Computed values

According to hybrid DFT (HSE06), PbSr3O5 (P-43m) has a V/N of 19 Å^3/atom.

According to DFT (r2SCAN), a neutral Y-site vacancy (16-fold site) in Al2AgY (C2/m) (36 atoms per supercell, pure elements as reference) has a defect formation energy of 2.8 eV.

According to PBEsol+DMFT, In substituting for Mn (site 2 of 2) in MnSb2Te4 (P-1) (1 in 4) (remark: not the ground state) has a largest local d moment surviving at long times in the paramagnet of 4.692 Bohr magnetons and a maximum equal-time d-shell moment of 4.727 Bohr magnetons.

According to DFT-PBEsol, the (110) surface of Au7Ag2In2 (C2/m) (6.2 Å film) (remark: doubtful: the cells may differ in a second way, such as a distortion that only some of them made, so their differences needn't come from the stated change) has a work function Φ of 4.7 eV.